Simulation summary

formula & space group & method & magnetic moment per atom [μ_B/atom] \\
\hline
RaCrF6 & C2/m, #12 & r2SCAN+U & 0.2 \\
KEuFeO3 & Cmcm, #63 & r2SCAN+U & 0.3 \\